Relaxed structures from a DFT study of a Si vacancy near the interface of pseudomorphic Ge on Si(001)

They can include metastable forms and reference structures, such as a clean host or a free molecule. Learned potentials proposed many of the starting structures, and made any amorphous part.

A periodic cell (Ge120Si119, charge -2), relaxed in r2SCAN:
239
Lattice="12.174 0 0 0 12.174 0 0 0 33.8162" pbc="T T T"
Ge 7.905 0.605 0.713
Ge 11.558 1.822 0.712
Ge 3.036 3.041 0.713
Ge 6.688 4.258 0.713
Ge 10.34 5.476 0.712
Ge 1.818 6.694 0.713
Ge 5.47 7.91 0.713
Ge 9.123 9.127 0.713
Ge 0.601 10.345 0.713
Ge 4.253 11.561 0.714
Ge 3.643 1.213 2.178
Ge 7.296 2.431 2.179
Ge 10.948 3.649 2.177
Ge 2.426 4.866 2.179
Ge 6.079 6.084 2.179
Ge 9.731 7.301 2.18
Ge 1.209 8.519 2.18
Ge 4.86 9.734 2.182
Ge 8.512 10.952 2.18
Ge 12.164 12.17 2.179
Ge 1.817 0.604 3.638
Ge 5.469 1.82 3.637
Ge 9.123 3.038 3.637
Ge 0.599 4.256 3.637
Ge 4.253 5.474 3.638
Ge 7.905 6.691 3.639
Ge 11.558 7.909 3.64
Ge 3.034 9.124 3.642
Ge 6.686 10.343 3.641
Ge 10.338 11.559 3.639
Ge 9.728 1.211 5.1
Ge 1.205 2.429 5.099
Ge 4.86 3.646 5.098
Ge 8.515 4.863 5.099
Ge 12.166 6.081 5.102
Ge 3.641 7.296 5.105
Ge 7.295 8.516 5.103
Ge 10.947 9.734 5.103
Ge 2.424 10.952 5.102
Ge 6.077 12.17 5.103
Ge 7.903 0.603 6.564
Ge 11.554 1.816 6.561
Ge 3.032 3.039 6.558
Ge 6.689 4.25 6.557
Ge 10.34 5.474 6.562
Ge 1.816 6.684 6.569
Ge 5.469 7.905 6.564
Ge 9.12 9.124 6.565
Ge 0.599 10.342 6.564
Ge 4.25 11.561 6.564
Ge 3.639 1.217 8.024
Ge 7.297 2.43 8.028
Ge 10.945 3.643 8.02
Ge 2.419 4.852 8.033
Ge 6.079 6.073 8.019
Ge 9.731 7.298 8.028
Ge 1.206 8.513 8.026
Ge 4.858 9.733 8.024
Ge 8.513 10.952 8.026
Ge 12.162 12.166 8.028
Ge 1.816 0.602 9.488
Ge 5.465 1.823 9.486
Ge 9.123 3.046 9.488
Ge 0.592 4.231 9.494
Ge 4.255 5.466 9.482
Ge 7.901 6.686 9.484
Ge 11.555 7.909 9.491
Ge 3.033 9.125 9.487
Ge 6.684 10.341 9.485
Ge 10.338 11.553 9.492
Ge 9.727 1.217 10.943
Ge 12.166 6.068 10.938
Ge 3.647 7.293 10.939
Ge 7.301 8.515 10.944
Ge 6.072 12.169 10.945
Ge 1.18 2.4 10.976
Ge 4.858 3.645 10.957
Ge 8.526 4.875 10.959
Ge 10.946 9.731 10.962
Ge 2.414 10.949 10.95
Ge 7.902 0.599 12.398
Ge 3.023 3.027 12.412
Ge 6.692 4.262 12.414
Ge 10.35 5.503 12.427
Ge 1.82 6.685 12.39
Ge 5.47 7.913 12.402
Ge 9.111 9.122 12.42
Ge 0.603 10.336 12.429
Ge 4.246 11.552 12.407
Ge 11.533 1.758 12.457
Ge 3.598 1.189 13.873
Ge 7.292 2.421 13.864
Ge 10.947 3.644 13.86
Ge 2.427 4.869 13.861
Ge 6.116 6.105 13.874
Ge 9.857 7.365 13.915
Ge 1.14 8.462 13.866
Ge 4.856 9.73 13.874
Ge 8.578 10.988 13.873
Ge 12.021 12.061 13.96
Ge 1.736 0.575 15.316
Ge 5.448 1.802 15.312
Ge 9.139 2.981 15.329
Ge 0.58 4.323 15.328
Ge 4.267 5.495 15.31
Ge 7.979 6.726 15.308
Ge 2.989 9.13 15.288
Ge 6.72 10.337 15.289
Ge 11.496 8.345 15.497
Ge 10.351 11.089 15.565
Ge 9.741 1.065 16.715
Ge 12.157 6.249 16.705
Ge 1.167 2.442 16.763
Ge 4.86 3.651 16.763
Ge 8.552 4.865 16.759
Ge 3.696 7.344 16.768
Ge 7.514 8.599 16.792
Ge 2.229 10.883 16.787
Ge 6.029 12.132 16.769
Si 9.51 9.368 18.048
Si 5.581 7.957 18.135
Ge 0.169 10.133 18.084
Si 4.149 11.519 18.141
Si 7.887 0.605 18.16
Si 11.511 1.798 18.161
Si 3.019 3.032 18.154
Si 6.704 4.272 18.152
Si 10.382 5.532 18.152
Si 1.837 6.707 18.16
Si 9.781 7.417 19.443
Si 3.62 1.195 19.501
Si 7.29 2.438 19.504
Si 10.948 3.667 19.492
Si 2.434 4.87 19.5
Si 6.11 6.112 19.499
Si 1.21 8.509 19.536
Si 4.868 9.738 19.505
Si 8.54 10.959 19.506
Si 12.124 12.124 19.491
Si 1.786 0.583 20.849
Si 7.953 6.745 20.825
Si 5.459 1.821 20.856
Si 9.124 3.059 20.863
Si 0.602 4.258 20.865
Si 4.268 5.49 20.854
Si 11.574 7.89 20.896
Si 3.043 9.125 20.869
Si 6.7 10.355 20.856
Si 10.324 11.6 20.901
Si 6.084 0.003 22.222
Si 1.206 2.423 22.217
Si 4.863 3.656 22.216
Si 8.525 4.901 22.204
Si 3.651 7.303 22.231
Si 7.302 8.53 22.221
Si 10.952 9.744 22.226
Si 2.43 10.954 22.225
Si 9.724 1.244 22.252
Si 12.167 6.07 22.25
Si 7.899 0.62 23.598
Si 11.561 1.836 23.599
Si 3.034 3.044 23.578
Si 6.697 4.274 23.57
Si 10.338 5.472 23.6
Si 1.824 6.692 23.595
Si 5.479 7.912 23.588
Si 9.127 9.136 23.588
Si 0.603 10.348 23.59
Si 4.256 11.569 23.584
Si 3.646 1.222 24.947
Si 7.294 2.45 24.949
Si 6.085 6.087 24.95
Si 4.865 9.741 24.946
Si 12.169 0.002 24.952
Si 10.949 3.653 24.965
Si 2.431 4.866 24.953
Si 9.732 7.308 24.952
Si 1.213 8.522 24.952
Si 8.514 10.961 24.951
Si 1.821 0.612 26.312
Si 5.47 1.835 26.311
Si 9.121 3.043 26.319
Si 0.604 4.264 26.319
Si 4.258 5.477 26.312
Si 7.908 6.695 26.315
Si 11.56 7.914 26.314
Si 3.04 9.132 26.311
Si 6.689 10.35 26.312
Si 10.342 11.567 26.313
Si 6.08 0.004 27.672
Si 9.731 1.216 27.679
Si 1.211 2.436 27.678
Si 4.862 3.654 27.68
Si 8.516 4.871 27.68
Si 12.169 6.09 27.679
Si 3.647 7.305 27.674
Si 7.297 8.522 27.675
Si 10.95 9.74 27.676
Si 2.43 10.959 27.674
Si 7.905 0.607 29.04
Si 11.558 1.826 29.039
Si 3.036 3.044 29.041
Si 6.689 4.261 29.041
Si 10.343 5.478 29.041
Si 1.822 6.698 29.039
Si 5.472 7.913 29.038
Si 9.124 9.13 29.038
Si 0.603 10.349 29.037
Si 4.255 11.567 29.037
Si 12.167 -0.001 30.401
Si 3.645 1.217 30.402
Si 7.297 2.434 30.403
Si 10.95 3.652 30.403
Si 2.427 4.87 30.402
Si 6.079 6.087 30.402
Si 9.732 7.304 30.402
Si 1.211 8.523 30.401
Si 4.863 9.74 30.4
Si 8.514 10.955 30.401
Si 1.819 0.607 31.765
Si 5.471 1.824 31.766
Si 9.123 3.042 31.766
Si 0.602 4.26 31.766
Si 4.253 5.478 31.766
Si 7.906 6.695 31.765
Si 11.559 7.913 31.764
Si 3.037 9.13 31.764
Si 6.688 10.346 31.765
Si 10.341 11.563 31.764
Si 9.731 1.215 33.123
Si 1.21 2.433 33.123
Si 4.862 3.651 33.123
Si 8.514 4.868 33.123
Si 12.166 6.086 33.123
Si 3.644 7.304 33.123
Si 7.296 8.52 33.124
Si 10.949 9.737 33.123
Si 2.427 10.955 33.123
Si 6.079 12.171 33.123

A periodic cell (Ge120Si119), relaxed in r2SCAN:
239
Lattice="12.174 0 0 0 12.174 0 0 0 33.8162" pbc="T T T"
Ge 7.919 0.611 0.712
Ge 11.573 1.828 0.712
Ge 3.049 3.046 0.712
Ge 6.702 4.264 0.711
Ge 10.355 5.481 0.711
Ge 1.834 6.699 0.712
Ge 5.484 7.917 0.712
Ge 9.138 9.134 0.712
Ge 0.616 10.35 0.713
Ge 4.266 11.569 0.713
Ge 0.006 0.002 2.177
Ge 3.655 1.221 2.176
Ge 7.309 2.437 2.173
Ge 10.964 3.655 2.173
Ge 2.441 4.872 2.176
Ge 6.092 6.09 2.173
Ge 9.747 7.308 2.173
Ge 1.227 8.524 2.176
Ge 4.876 9.743 2.176
Ge 8.528 10.959 2.176
Ge 1.831 0.611 3.635
Ge 5.482 1.831 3.63
Ge 9.137 3.044 3.627
Ge 0.614 4.264 3.632
Ge 4.268 5.481 3.633
Ge 7.919 6.7 3.626
Ge 11.574 7.913 3.63
Ge 3.051 9.134 3.635
Ge 6.702 10.351 3.632
Ge 10.354 11.567 3.633
Ge 6.09 0.006 5.088
Ge 9.746 1.222 5.09
Ge 1.222 2.439 5.093
Ge 4.878 3.656 5.094
Ge 8.528 4.872 5.081
Ge 0.005 6.089 5.094
Ge 3.66 7.306 5.093
Ge 7.309 8.523 5.09
Ge 10.965 9.738 5.088
Ge 2.441 10.959 5.096
Ge 7.916 0.617 6.543
Ge 3.049 3.045 6.55
Ge 6.709 4.267 6.546
Ge 10.347 5.477 6.546
Ge 9.14 9.126 6.543
Ge 11.569 1.832 6.553
Ge 1.832 6.7 6.551
Ge 5.487 7.913 6.553
Ge 0.612 10.35 6.552
Ge 4.27 11.568 6.551
Ge 0.006 0.006 8.011
Ge 3.663 1.222 8.011
Ge 7.326 2.447 8.008
Ge 10.959 3.66 8.015
Ge 2.441 4.872 8.008
Ge 6.098 6.085 8.014
Ge 9.73 7.297 8.009
Ge 1.218 8.523 8.012
Ge 4.875 9.739 8.01
Ge 8.528 10.959 7.988
Ge 1.837 0.608 9.467
Ge 5.498 1.84 9.458
Ge 9.141 3.052 9.488
Ge 0.612 4.277 9.467
Ge 4.271 5.468 9.467
Ge 7.915 6.691 9.489
Ge 11.557 7.905 9.46
Ge 3.045 9.136 9.468
Ge 6.716 10.343 9.454
Ge 10.34 11.575 9.455
Ge 6.13 0.011 10.894
Ge 9.759 1.216 10.943
Ge 1.225 2.447 10.916
Ge 4.88 3.647 10.94
Ge 0.004 6.098 10.941
Ge 3.658 7.298 10.916
Ge 7.297 8.528 10.942
Ge 10.925 9.734 10.898
Ge 2.441 10.959 10.935
Ge 8.527 4.87 10.964
Ge 0.571 10.329 12.345
Ge 4.312 11.591 12.343
Ge 7.927 0.612 12.4
Ge 11.599 1.82 12.392
Ge 3.039 3.046 12.387
Ge 6.689 4.265 12.419
Ge 10.367 5.476 12.416
Ge 1.845 6.699 12.388
Ge 5.459 7.924 12.391
Ge 9.126 9.134 12.403
Ge 3.619 1.189 13.833
Ge 1.264 8.557 13.836
Ge 4.832 9.768 13.837
Ge 0.052 12.15 13.84
Ge 7.285 2.423 13.874
Ge 10.972 3.625 13.865
Ge 2.441 4.872 13.861
Ge 6.085 6.119 13.865
Ge 9.769 7.317 13.869
Ge 8.524 10.961 13.874
Ge 1.989 0.144 15.322
Ge 5.412 1.855 15.312
Ge 9.13 3.02 15.319
Ge 0.668 4.108 15.319
Ge 4.215 5.636 15.319
Ge 7.927 6.724 15.319
Ge 11.642 7.884 15.307
Ge 2.9 9.602 15.322
Ge 6.653 10.389 15.313
Ge 10.399 11.531 15.307
Ge 1.279 2.16 16.737
Ge 3.603 7.583 16.737
Ge 9.681 1.158 16.772
Ge 4.818 3.732 16.762
Ge 8.528 4.872 16.765
Ge 0.065 6.012 16.763
Ge 7.375 8.586 16.771
Ge 11.21 9.777 16.785
Ge 5.827 12.134 16.803
Si 7.785 0.567 18.153
Si 11.553 1.768 18.165
Si 3.021 3.002 18.165
Si 6.681 4.276 18.158
Si 10.375 5.473 18.158
Si 1.865 6.731 18.167
Si 5.501 7.982 18.163
Si 9.269 9.179 18.154
Ge 1.082 10.494 18.174
Si 3.866 11.444 18.196
Si 3.624 1.191 19.545
Si 7.281 2.43 19.506
Si 10.974 3.636 19.499
Si 2.444 4.867 19.497
Si 6.082 6.114 19.5
Si 9.775 7.317 19.507
Si 4.84 9.764 19.546
Si 8.528 10.961 19.512
Si 0.035 0.002 19.561
Si 1.266 8.528 19.56
Si 1.815 0.652 20.944
Si 5.475 1.808 20.882
Si 9.134 3.034 20.855
Si 0.614 4.274 20.872
Si 4.27 5.47 20.872
Si 7.923 6.711 20.856
Si 11.581 7.933 20.886
Si 3.071 9.092 20.944
Si 6.699 10.356 20.878
Si 10.355 11.564 20.882
Si 9.748 1.224 22.237
Si 4.874 3.647 22.237
Si 8.529 4.872 22.215
Si 0.008 6.096 22.239
Si 7.307 8.522 22.235
Si 6.102 0 22.25
Si 1.219 2.476 22.279
Si 3.672 7.271 22.279
Si 10.955 9.745 22.251
Si 2.44 10.959 22.254
Si 7.927 0.614 23.607
Si 11.562 1.843 23.613
Si 3.057 3.061 23.62
Si 6.708 4.26 23.589
Si 10.35 5.482 23.591
Si 1.829 6.688 23.617
Si 5.499 7.901 23.616
Si 9.128 9.132 23.605
Si 0.612 10.353 23.61
Si 4.271 11.565 23.609
Si 0.003 0.009 24.966
Si 3.662 1.221 24.967
Si 7.313 2.441 24.963
Si 10.953 3.664 24.97
Si 2.443 4.875 24.985
Si 6.106 6.079 24.971
Si 9.743 7.304 24.961
Si 1.222 8.524 24.967
Si 4.88 9.737 24.966
Si 8.528 10.959 24.967
Si 1.832 0.613 26.325
Si 5.487 1.831 26.325
Si 9.133 3.05 26.331
Si 0.61 4.262 26.331
Si 4.274 5.484 26.333
Si 7.926 6.693 26.331
Si 11.569 7.913 26.324
Si 3.051 9.132 26.325
Si 6.703 10.351 26.327
Si 10.354 11.568 26.327
Si 6.094 0.004 27.686
Si 9.744 1.221 27.687
Si 1.222 2.436 27.689
Si 4.878 3.655 27.69
Si 8.53 4.872 27.696
Si 0.005 6.09 27.689
Si 3.663 7.31 27.69
Si 7.313 8.524 27.686
Si 10.963 9.741 27.686
Si 2.442 10.959 27.684
Si 7.92 0.612 29.048
Si 11.57 1.827 29.049
Si 3.049 3.046 29.047
Si 1.834 6.699 29.047
Si 5.487 7.918 29.049
Si 9.138 9.133 29.048
Si 0.616 10.35 29.045
Si 4.267 11.569 29.046
Si 6.702 4.264 29.052
Si 10.356 5.481 29.053
Si 0.006 0.001 30.407
Si 3.658 1.22 30.407
Si 7.311 2.437 30.41
Si 10.964 3.654 30.41
Si 2.441 4.873 30.408
Si 6.093 6.091 30.41
Si 9.746 7.308 30.41
Si 1.225 8.525 30.407
Si 4.877 9.744 30.408
Si 8.528 10.959 30.408
Si 1.832 0.611 31.768
Si 5.484 1.828 31.77
Si 9.137 3.046 31.771
Si 0.616 4.263 31.77
Si 4.267 5.481 31.77
Si 7.92 6.699 31.77
Si 11.573 7.917 31.77
Si 3.051 9.134 31.768
Si 6.702 10.352 31.77
Si 10.355 11.567 31.769
Si 6.093 0.003 33.126
Si 9.746 1.219 33.126
Si 1.224 2.437 33.124
Si 4.875 3.655 33.125
Si 8.528 4.872 33.125
Si 0.008 6.09 33.125
Si 3.659 7.308 33.124
Si 7.311 8.525 33.126
Si 10.964 9.742 33.126
Si 2.441 10.959 33.125

A periodic cell (Ge120Si119, charge -4), relaxed in r2SCAN:
239
Lattice="12.174 0 0 0 12.174 0 0 0 33.8162" pbc="T T T"
Ge 7.905 0.606 0.71
Ge 11.558 1.823 0.71
Ge 3.035 3.042 0.711
Ge 6.687 4.259 0.712
Ge 10.339 5.477 0.709
Ge 1.818 6.695 0.711
Ge 5.47 7.912 0.711
Ge 9.122 9.129 0.712
Ge 0.6 10.346 0.71
Ge 4.253 11.562 0.713
Ge 3.642 1.214 2.178
Ge 7.295 2.432 2.179
Ge 10.948 3.649 2.177
Ge 2.425 4.868 2.179
Ge 6.077 6.085 2.179
Ge 9.731 7.302 2.18
Ge 1.207 8.521 2.18
Ge 4.86 9.736 2.181
Ge 8.51 10.954 2.18
Ge 12.164 12.171 2.18
Ge 1.817 0.605 3.639
Ge 5.468 1.823 3.637
Ge 9.123 3.04 3.637
Ge 0.599 4.259 3.638
Ge 4.252 5.477 3.639
Ge 7.904 6.693 3.638
Ge 11.557 7.911 3.641
Ge 3.033 9.127 3.641
Ge 6.685 10.345 3.642
Ge 10.337 11.562 3.639
Ge 9.729 1.213 5.1
Ge 1.205 2.43 5.099
Ge 4.86 3.649 5.099
Ge 8.515 4.865 5.097
Ge 12.167 6.084 5.101
Ge 3.64 7.299 5.104
Ge 7.296 8.517 5.103
Ge 10.946 9.736 5.103
Ge 2.425 10.954 5.103
Ge 6.075 12.172 5.103
Ge 7.902 0.605 6.564
Ge 11.555 1.818 6.562
Ge 3.032 3.042 6.559
Ge 6.69 4.253 6.557
Ge 10.34 5.477 6.561
Ge 1.817 6.69 6.57
Ge 5.469 7.908 6.563
Ge 9.121 9.127 6.567
Ge 0.599 10.345 6.565
Ge 4.25 11.563 6.567
Ge 3.638 1.219 8.026
Ge 7.297 2.433 8.028
Ge 10.947 3.647 8.02
Ge 2.42 4.858 8.032
Ge 6.081 6.076 8.02
Ge 9.733 7.299 8.029
Ge 1.205 8.517 8.028
Ge 4.861 9.734 8.026
Ge 8.513 10.955 8.029
Ge 12.161 12.169 8.031
Ge 1.816 0.604 9.491
Ge 5.466 1.825 9.487
Ge 9.124 3.048 9.486
Ge 0.592 4.24 9.494
Ge 4.256 5.47 9.482
Ge 7.902 6.691 9.485
Ge 11.556 7.912 9.495
Ge 3.034 9.127 9.488
Ge 6.686 10.344 9.489
Ge 10.338 11.556 9.496
Ge 6.074 -0.001 10.948
Ge 9.728 1.222 10.945
Ge 12.165 6.072 10.944
Ge 3.646 7.295 10.941
Ge 7.308 8.518 10.948
Ge 1.184 2.409 10.972
Ge 4.859 3.65 10.958
Ge 8.528 4.877 10.957
Ge 10.947 9.734 10.966
Ge 2.414 10.948 10.952
Ge 7.905 0.597 12.403
Ge 11.541 1.767 12.45
Ge 3.025 3.031 12.414
Ge 6.694 4.266 12.414
Ge 10.345 5.507 12.433
Ge 1.819 6.694 12.397
Ge 5.472 7.915 12.4
Ge 9.115 9.129 12.43
Ge 0.604 10.338 12.433
Ge 4.249 11.554 12.407
Ge 3.603 1.191 13.874
Ge 7.295 2.425 13.864
Ge 10.949 3.645 13.859
Ge 2.424 4.871 13.864
Ge 6.115 6.108 13.874
Ge 9.861 7.367 13.922
Ge 1.132 8.467 13.88
Ge 4.863 9.731 13.873
Ge 8.597 10.998 13.888
Ge 12.02 12.072 13.951
Ge 1.743 0.57 15.309
Ge 5.453 1.803 15.312
Ge 9.14 2.987 15.331
Ge 0.58 4.315 15.333
Ge 4.266 5.495 15.31
Ge 7.975 6.732 15.308
Ge 2.996 9.131 15.285
Ge 6.727 10.343 15.288
Ge 11.491 8.342 15.521
Ge 10.381 11.095 15.58
Ge 9.742 1.071 16.713
Ge 12.156 6.237 16.708
Ge 1.172 2.433 16.76
Ge 4.861 3.651 16.763
Ge 8.55 4.87 16.756
Ge 3.687 7.342 16.769
Ge 7.495 8.598 16.797
Ge 2.246 10.883 16.786
Ge 6.04 12.135 16.772
Si 5.572 7.95 18.132
Si 9.486 9.34 18.061
Ge 0.171 10.14 18.06
Si 4.158 11.524 18.134
Si 7.898 0.6 18.163
Si 11.512 1.798 18.159
Si 3.02 3.033 18.153
Si 6.705 4.267 18.151
Si 10.38 5.527 18.153
Si 1.831 6.707 18.162
Si 3.623 1.194 19.499
Si 7.292 2.432 19.503
Si 10.948 3.664 19.491
Si 2.433 4.87 19.5
Si 6.106 6.107 19.497
Si 9.771 7.403 19.455
Si 1.206 8.519 19.526
Si 4.866 9.737 19.501
Si 8.535 10.946 19.506
Si 12.125 12.122 19.487
Si 1.784 0.584 20.842
Si 7.949 6.732 20.827
Si 5.46 1.82 20.858
Si 9.124 3.053 20.863
Si 0.601 4.257 20.864
Si 4.266 5.485 20.856
Si 11.573 7.891 20.89
Si 3.041 9.12 20.864
Si 6.695 10.357 20.857
Si 10.325 11.592 20.894
Si 6.079 0.001 22.226
Si 9.725 1.236 22.246
Si 1.208 2.421 22.214
Si 4.862 3.653 22.218
Si 8.521 4.893 22.208
Si 12.166 6.071 22.246
Si 3.651 7.301 22.23
Si 7.3 8.527 22.216
Si 10.952 9.741 22.223
Si 2.429 10.952 22.218
Si 7.9 0.617 23.596
Si 11.56 1.832 23.594
Si 3.034 3.042 23.58
Si 6.694 4.268 23.575
Si 10.338 5.471 23.597
Si 1.823 6.691 23.592
Si 5.48 7.908 23.585
Si 9.125 9.135 23.584
Si 0.604 10.344 23.586
Si 4.251 11.57 23.584
Si 12.169 -0.001 24.948
Si 3.644 1.22 24.948
Si 7.293 2.443 24.948
Si 2.43 4.865 24.95
Si 6.084 6.084 24.95
Si 9.73 7.306 24.949
Si 4.864 9.739 24.941
Si 8.514 10.958 24.949
Si 10.949 3.65 24.962
Si 1.213 8.52 24.95
Si 1.819 0.612 26.313
Si 5.47 1.831 26.311
Si 9.121 3.039 26.318
Si 0.604 4.264 26.317
Si 4.256 5.476 26.311
Si 7.909 6.692 26.314
Si 11.559 7.913 26.312
Si 3.041 9.13 26.309
Si 6.688 10.348 26.309
Si 10.343 11.564 26.312
Si 6.08 0.001 27.672
Si 9.731 1.214 27.677
Si 1.208 2.434 27.678
Si 4.862 3.652 27.677
Si 8.517 4.867 27.678
Si 12.168 6.088 27.676
Si 3.646 7.303 27.674
Si 7.296 8.521 27.672
Si 10.95 9.738 27.674
Si 2.43 10.956 27.671
Si 7.905 0.605 29.038
Si 11.557 1.826 29.038
Si 3.035 3.044 29.038
Si 6.689 4.259 29.039
Si 10.343 5.477 29.039
Si 1.82 6.697 29.038
Si 5.472 7.911 29.036
Si 9.123 9.129 29.035
Si 0.604 10.348 29.034
Si 4.254 11.566 29.035
Si 3.644 1.216 30.4
Si 7.297 2.432 30.401
Si 10.949 3.651 30.404
Si 2.426 4.87 30.401
Si 6.08 6.085 30.401
Si 9.731 7.303 30.4
Si 1.21 8.522 30.401
Si 4.862 9.738 30.397
Si 8.513 10.953 30.401
Si 12.167 12.172 30.4
Si 1.819 0.607 31.765
Si 5.47 1.825 31.765
Si 9.122 3.042 31.767
Si 0.601 4.26 31.766
Si 4.253 5.477 31.765
Si 7.905 6.695 31.765
Si 11.557 7.913 31.765
Si 3.036 9.13 31.763
Si 6.688 10.345 31.764
Si 10.34 11.563 31.764
Si 9.731 1.215 33.12
Si 1.21 2.432 33.12
Si 4.861 3.651 33.121
Si 8.513 4.868 33.121
Si 12.165 6.086 33.12
Si 3.644 7.303 33.121
Si 7.296 8.52 33.121
Si 10.947 9.737 33.121
Si 2.427 10.955 33.121
Si 6.078 12.171 33.121
